formula & system & theory & CQ(²⁵Mg) [MHz] & Voronoi atomic spin population ρ [electrons] \\
\hline
MgO & defect pair of B on the Mg site and Al on the Mg site, charge +1, spin 1/2, about Cs symmetry, nucleus: Mg with 6 O at 2.04 to 2.12 Å and 1 B at 2.53 Å, 2.53 Å from the atom with the most spin & PBEsol on HSE06 geometries & -1.13 & 0.009 \\